DFT results

PBEsol + Landauer transport gives Cu segregated to the Σ11 (113)[1-10] symmetric tilt GB in face-centred cubic Rh (sitting substitutionally on Rh positions, solute excess counted as 2.78 solute atoms per nm²) (remark: the same calculation in r2SCAN missed its lab check on pure metals' clean boundaries; may not be converged) a solute contribution to the specific grain boundary resistance of 0.089 fΩ m², a specific resistance of 0.290 fΩ m², an average electron reflection coefficient of 40.5 % and a Landauer conductance per unit area of 1.395 ×10¹⁵ S/m².
r²SCAN with semicore states gives a Ga atom (bonded to 4 O at 1.81 to 1.87 Å) (the higher in coupling of 2 such) in low-density amorphous InGaZnO4 (5.24 g/cm³) (pristine, quenched model 5) (remark: such values missed their lab check; a learned potential made the glass) a C_Q(⁷¹Ga) of 16.5 MHz.
RPBE//rev-vdW-DF2 gives CH3CHOH adsorbed on Ru(0001) precovered with 1.3 PhEt per nm² (1.59 nm² cell, PhEt: ethylbenzene) (remark: the same calculation in rev-vdW-DF2 missed its lab check on clean surfaces; the clean surface's cell may differ in width) a change in adsorption energy relative to the clean surface (positive = weaker binding) of 0.21 eV.
r²SCAN+rVV10 gives the reaction Si2Cl6(g) → Si2Cl5* + Cl* (dissociative adsorption) at the two atoms of one dimer (bare Si and bare Si) on otherwise H-covered Si(001)-2×1 (2.36 nm² cell) a change in outward dipole moment per cell from the initial surface to the transition state of -0.74 e Å, a Hirshfeld (stockholder) charge of the reacting Cl atom in the transition structure of -0.09 e and a change in the cell's outward dipole (with the products adsorbed, from the surface before the step) of -0.24 e Å.
RPBE//r²SCAN+rVV10 predicts that the etch step (*CH2)(*O)2SiF + H(g) → (*O)2SiF• + *CH3 (H• breaking the Si-C back bond, from the C side; CH2 in place of one of the site's O neighbours) on α-cristobalite SiO2(101) with 4.9 single Si-OH groups per nm² (periodic surface cell, 1.63 nm² in area) (remark: r2SCAN+rVV10 missed its lab check on barriers; semilocal DFT tends to lower or remove radicals' barriers; the product probably lies well above its usual form) has a reverse reaction barrier of 0.96 eV.
transition-state theory on rev-vdW-DF2//r²SCAN+rVV10 predicts that the reaction Mo(MeCp)(CO)2(NO) → Mo(MeCp)(CO)2* + NO* (Mo(MeCp)(CO)2(NO) = dicarbonyl(methylcyclopentadienyl)(nitrosyl)molybdenum) on bare copper(111) (0.88 nm² supercell, gas pressure 10 Pa) (remark: this method missed its lab check on sticking probabilities; a structure isn't fully relaxed; the product can fall back, so it assumes a further step that takes 1 s) has a log10(r_net / s⁻¹) per site at 150 °C, competing reactions neglected of -6.5, a log10(r_net / s⁻¹) per site at 250 °C, competing reactions neglected of -8.1, a log10(r_net / s⁻¹) per site at 350 °C, competing reactions neglected of -9.1 and a log10(r_net / s⁻¹) per site at 450 °C, competing reactions neglected of -9.8.
hybrid DFT (HSE06) gives O vacancy with added N near the amorphous HfO2/amorphous InGa3Zn2O8 interface (distance from interface 1 into the amorphous InGa3Zn2O8: 2.5 Å) (remark: one site in one model; this method missed its lab check) an isotropic 14N hyperfine splitting constant of the atom bearing the most spin density, in the +2 charge state of 40.4 MHz.
DFT (r2SCAN) gives an O atom (bonded to 2 In and 1 Ga; 3.91 Å from the defect) at interstitial H (charge -1; as H on metal; nearest metals In at 1.9 Å, In at 2.0 Å, In at 2.2 Å, Zn at 2.9 Å and Ga at 3.2 Å) in amorphous oxide with a metal composition of In:Ga:Zn = 2:2:1 (remark: such values missed their lab check; a learned potential made the glass; usually not the lowest form at this charge) a C_Q(¹⁷O) of 6.10 MHz and an EFG asymmetry parameter η of 0.52.
optB88-vdW//r²SCAN+rVV10 gives the reaction [C6H5O]* + MoO2Cl2 → Cl* + [C6H5O]MoO2Cl at a full inhibitor layer of phenol (bound by phenol → C6H5O* + H*; 1.7 per nm²), less one molecule per cell, on a-Si3N4 with an areal density of 4.3 per nm² for NH2 and 4.3 per nm² for NH (1.16 nm² of surface per supercell) (remark: not checked against measurements; its edge-sharing tetrahedra may be unusually reactive; one patch of a glass that a learned potential made; the slab has a lower form) a transition-state energy referenced to the reactants at infinite separation of 0.50 eV, an activation barrier relative to the adsorbed state of 1.98 eV, an adsorbed-product state energy with respect to the isolated reactants of -0.60 eV and an energy of the separated products relative to the separated reactants of 0.35 eV.
scalar-relativistic r²SCAN predicts that a pair of neutral Ca and As atoms in vacuum (spin-polarized (unrestricted), lowest state found) has a net number of unpaired spins at a separation of 1.8 Å of 1, a net number of unpaired spins at a separation of 2 Å of 1, a net number of unpaired spins at a separation of 2.2 Å of 1 and a net number of unpaired spins at a separation of 2.4 Å of 1.
r²SCAN+rVV10 gives tetragonal (P42/nmc) ZrO2 with Y on 6.25% of the cation sites and compensating vacancies on 1.56% of the O sites, with the dopants filling adjacent cation planes in turn, normal to the polar phase's b axis (stress-free, Zr30Y2O63 cell) a pseudocubic lattice parameter, shortest axis of 5.100 Å, an intermediate-length cell edge in the pseudocubic setting of 5.102 Å and a largest pseudocubic lattice parameter of 5.184 Å.
r²SCAN-D4/SMD//B3LYP-D4 predicts that Ge–O bond cleavage in Ge(OH)2F-OGe(OH)3 (a cluster model of GeO2) by HF together with H3O⁺ in aqueous solution (microsolvated by 3 additional H2O, c(preassociated etchant) = 1 mol/L, associative path) (remark: this method missed its lab check; no saddle was found, so a constrained structure stands in for it) has a Gibbs free energy of TS3 (Ge-O bond cleavage) relative to the separated reactants at 25 °C of 23.7 kJ mol⁻¹.
PBEsol on r²SCAN+rVV10 geometries gives a freestanding (110)-oriented tetragonal HfO2 (P42/nmc) thin film with a thickness of 6 cation layers (indices referred to a 3.6 × 3.6 × 5.2 Å cell, in-plane lattice parameters optimized, as-cut areas used, clean surfaces, symmetry-constrained) (remark: not checked against measurements; keeps its phase only while its symmetry is held) a surface energy γ (mean of both faces) of 1.83 J m-2, an energy with respect to the bulk monoclinic (P21/c) phase of 629.7 meV per cation and a magnitude of the vacuum-level offset between the two faces of 0.00 eV.
ωB97X-D3(BJ) gives the pre-reactive complex in the gas-phase reaction of MoOF4 with Si(OH)(OSiH3)3 to form MoO(OSi(OSiH3)3)F3 and HF (singlet; second reactant: a molecular model of a lone silanol; surface modeled: silica) a molar entropy at 298 K and 1 bar referenced to the isolated reactants of -191.8 J/(mol K) and a Hirshfeld partial charge summed over the first reactant's atoms of -0.07 e.
PBEsol on r²SCAN geometries gives Ru-for-Ta substitution in amorphous TaN (site average) (remark: not checked against measurements; a learned potential made the glass; some hops differ from the host atom's; some hops don't start from their lowest state; sites were chosen for an easy hop of the host's atom) a dopant–vacancy pair binding energy, adjacent Ta vacancy, positive if attractive of -0.17 eV and a vacancy-assisted diffusion activation energy measured from the Ta self-diffusion value (difference of migration barriers, less the binding to the vacancy) of -1.12 eV.
rev-vdW-DF2 predicts that Si3H8 adsorbed at the Ni-terminated (100) face of δ-Ni2Si, with axes b < a < c (remark: an adsorbate has partly split) has an adsorption-induced change in zero-point energy of -0.04 eV, a net adsorbate charge (Bader partitioning of the electron density) of 0.21 e, a Δφ on adsorption at 1.05 nm² per adsorbate of 0.01 eV and a highest harmonic vibrational frequency of the adsorbate of 2119 cm^-1.
hybrid DFT (HSE06) predicts that wurtzite Al0.67Sc0.33N with 16.7% Ga on the cation sublattice (fully relaxed, single Al24Sc16Ga8N48 SQS, single domain) (remark: not checked against measurements) has a second-order elastic constant C11 of 309 GPa, a second-order elastic constant C12 of 148 GPa, a second-order elastic constant C13 of 131 GPa, a second-order elastic constant C33 of 217 GPa and a second-order elastic constant C44 of 98 GPa.
scalar-relativistic PBE0 predicts that a pair of neutral Br and Hf atoms in vacuum (lowest electronic state found, head-on collision, vs. center-of-mass energy) (remark: not checked against measurements; lacks spin-orbit coupling, which matters here) has a minimum approach distance at an energy of 1 eV of 1.857 Å, a minimum approach distance at an energy of 3 eV of 1.793 Å, a minimum approach distance at an energy of 10 eV of 1.647 Å, a minimum approach distance at an energy of 30 eV of 1.440 Å and a minimum approach distance at an energy of 100 eV of 1.162 Å.
rev-vdW-DF2 predicts that the reaction AlH(CH3CH(CH3)O)* → Al(CH3CH(CH3)O)* + H* on Al-terminated γ-TiAl(110) (remark: this method missed its lab check) has a reaction barrier measured from the adsorbed reactant of 0.46 eV.
HSE06 on r²SCAN geometries gives an O atom (neighbours Ga at 1.96 Å (which has 4 O), Ga at 2.00 Å (5 O), Zn at 2.01 Å (4 O), In at 2.31 Å (6 O); 2.58 Å from the defect) at interstitial H (charge 0; as H on metal; nearest metals Zn at 1.9 Å, Zn at 1.9 Å, In at 2.8 Å, In at 3.0 Å and Ga at 3.2 Å) in amorphous oxide with a metal composition of In:Ga:Zn = 2:3:1 (remark: a learned potential made the glass; this form is never the stable one in HSE06) a one-third of the trace of the ¹⁷O hyperfine tensor of -26.7 MHz, a ¹⁷O hyperfine principal value (smallest in magnitude) of -12.4 MHz, an intermediate-magnitude principal component of the oxygen-17 hyperfine interaction of -12.8 MHz and a principal ¹⁷O hyperfine coupling constant of largest magnitude of -54.8 MHz.
binary-encounter-Bethe (BEB) theory on Hartree-Fock orbitals with an ωB97M-V threshold predicts that gaseous Hf(NH2)3(NMe2) (name: triamido(dimethylamido)hafnium) (remark: not checked against measurements; Hartree-Fock's electronic state may differ from DFT's) has a maximum total electron ionization cross section σ_max of 19.9 Å² and an energy of the electron-impact ionisation cross-section maximum of 76 eV.
harmonic transition-state theory on rev-vdW-DF2 predicts that the reaction B2* → 2 B* on Co/Si-terminated CoSi(100) (remark: this method missed its lab check on barriers; the surface itself rearranges; the saddle has no imaginary mode on a rigid slab; a lower path, on which other bonds change too, may exist; the barrier may be far too high, as the path may not begin at the reactant's lowest pose) has a log10(kf/s⁻¹) at 200 °C of -8.4, a log10(kf/s⁻¹) at 300 °C of -4.6 and a log10(kf/s⁻¹) at 400 °C of -2.0.
ωB97M-V//ωB97X-D3(BJ) predicts that gaseous Sb(NMe2) (name: (dimethylamido)antimony) (remark: not checked against measurements) has a vertical electron detachment energy of the anion of 1.09 eV.
r²SCAN ΔSCF predicts that the nearest metal to an H on metal at an O vacancy holding one H (charge +1) in amorphous gallium zinc oxide with an atomic Ga:Zn ratio of 1:1 (remark: not checked against measurements; a learned potential made the glass; without the cell's charged background, about 0.2 eV higher per unit of positive charge; some sites include a lasting rearrangement of the glass) has a mean Zn 2p core-level binding-energy shift over 4 Zn sites (relative to the Zn mean in the defect-free film) of 0.10 eV, a lowest Zn 2p binding energy shift among 4 Zn sites with respect to the Zn average in the defect-free film of -0.01 eV and a highest zinc 2p binding-energy shift among the 4 sites occupied by zinc, with that element's mean in the defect-free film taken as zero of 0.29 eV.
transition-state theory on HSE06-D3(BJ)//r²SCAN+rVV10 gives the reaction O-H* + MoCl5 → O-MoCl4* + HCl at a full inhibitor layer of pivalic acid (bound by tBuCOOH + OH* → C5H9O2* + H2O; 3.6 per nm²), less one molecule per cell, on amorphous Al2O3 surface with an OH density of 7.2 nm⁻² (1.11 nm² supercell, gas pressure 10 Pa) (remark: not checked against measurements; from a constrained structure, not a true saddle; one patch of a glass that a learned potential made; the slab has a lower form; the true top may be higher; with estimated vibrations) a log10 of the rate constant from the adsorbed state in s⁻¹ at 400 °C of 2.2.
harmonic transition-state theory on RPBE//rev-vdW-DF2 gives the surface reaction Al(CH3)3F_ads → Al(CH3)2F_ads + CH3_ads over Mo(321) (remark: a bond is so stretched that an adsorbate may be little more than its pieces; the barrier may be far too high, as the path may not begin at the reactant's lowest pose; the path may not begin at the reactant's pose) a log10(kf/s⁻¹) at 200 °C of 11.1, a log10(kf/s⁻¹) at 300 °C of 11.5 and a log10(kf/s⁻¹) at 400 °C of 11.8.
RPBE on rescaled r²SCAN geometries predicts that an unsupported (110) film with a thickness of 1.72 nm, made of cubic PtAl (space group P2_13) (30 atomic layers, Al termination top and bottom, bulk-truncated d12 = 0.65 Å to the mixed Al/Pt layer, 300 K, I ∥ [001]) (remark: not checked against measurements) has a ballistic conductance per unit width of 7.32 G₀/nm, a ballistic conductance per unit area of 0.324 ×10¹⁵ S/m², a bulk-normalized ballistic conductance per area of 1.40 and a σ/σ_bulk in the constant relaxation time approximation with τ = τ_bulk of 0.983.
DD-PBE0 on HSE06 geometries predicts that O on C's site next to a vacancy of C in 4H-SiC (space group P63mc) (4H polytype, charge +1, spin 1/2, on the hexagonal site of C and the quasi-cubic site of C, about Cs symmetry, nucleus: O with 3 Si at 1.84 to 1.85 Å, part of the defect, 3.71 Å from the atom with the most spin) has a ¹⁷O A_iso of 3.54 MHz, an anisotropic ¹⁷O hyperfine coupling constant b (A∥ = a + 2b) of 0.23 MHz, a ¹⁷O CQ of 6.28 MHz and a Voronoi spin population of the atom of -0.004 electrons.
B3LYP-D4/C-PCM gives the third intermediate in the aqueous cleavage of the Si-Sn bond of SiF3-SnH3 (a cluster model of SiGeSn) by water (3 further explicit waters, in pure water, associative path; at this point: with the bond broken and a new group on the center) a Si–Sn distance to the leaving group of 4.628 Å, a d(Si–O) of the new bond of 1.582 Å and an angle between the newly formed bond and the leaving-group bond of 92 deg.
HSE06+rVV10 on r²SCAN+rVV10 geometries predicts that one Na atom on free-standing single-layer trigonal-prismatic (1H) MoS2 with one top-face S vacancy, at 4% biaxial tensile strain (remark: the same calculation in r2SCAN+rVV10 missed its lab check) has an E_bind at the most favourable binding site, free-atom reference, positive when bound of 2.95 eV, a ΔETS for atom permeation, referenced to the gas-phase atom of 1.23 eV, an energy change from an adatom on the pristine sheet to the most stable site of -0.76 eV and a transition-state energy for passing through the sheet, relative to an adatom on the pristine sheet of 3.41 eV.
DFT (r2SCAN) predicts that an O atom (bonded to 1 In, 1 Ga and 1 Zn at 1.81 to 2.34 Å) in amorphous oxide with a metal composition of In:Ga:Zn = 1:1:4 (pristine, quenched model 4) (remark: such values missed their lab check; a learned potential made the glass) has a C_Q(¹⁷O) of 4.77 MHz and an EFG asymmetry parameter η of 0.75.
r²SCAN on r²SCAN+rVV10 geometries gives a substrate-free ZrO2 film 8 cation layers thick, cut parallel to the (011) plane of the monoclinic P21/c crystal (1 O replaced by NH on each surface per 38 Å² cell) (remark: not checked against measurements; sensitive to the arrangement of H) a magnitude of the vacuum-level offset between the two faces of 0.00 eV.